First-principles data

| Compound | Space group | Method | Lowest optical-branch frequency at the BZ center (negative for an imaginary mode) [cm-1] |
|---|---|---|---|
| RuRh2In | Fm-3m, no. 225 | PBEsol | 96.91 |